Calculated properties

| Crystal | System | Method | Remark | Result |
|---|---|---|---|---|
| Ge substituting for Ru in amorphous Ru46W28N26 | averaged over the different sites | PBEsol on r²SCAN geometries | not checked against measurements; a learned potential made the glass; only 1 site gave a value; sites were chosen for an easy hop of the host's atom | jump barrier into an adjacent ruthenium vacancy 0.13 eV; Q − Q_self for the vacancy hop, with Ru as the self-diffusing atom (barrier difference less binding) -0.82 eV |
| V on Ru's site in amorphous Ru37Ta37N26 | mean over sites | r2SCAN | not checked against measurements; a learned potential made the glass; only 2 sites gave a value; sites were chosen for an easy hop of the host's atom | jump barrier into an adjacent ruthenium vacancy 1.05 eV |
| B substituting for Ru in amorphous Ru50Zr50 | averaged over the different sites | RPBE on r²SCAN geometries | not checked against measurements; a learned potential made the glass; sites were chosen for an easy hop of the host's atom | jump barrier into an adjacent ruthenium vacancy 1.06 eV |
| Bi substituting for Ru in amorphous Ru72B28 | averaged over the different sites | RPBE on r²SCAN geometries | not checked against measurements; a learned potential made the glass; other atoms move most in some hops; some hops end in hardly any well; only 1 site gave a value; sites were chosen for an easy hop of the host's atom | jump barrier into an adjacent ruthenium vacancy 0.26 eV |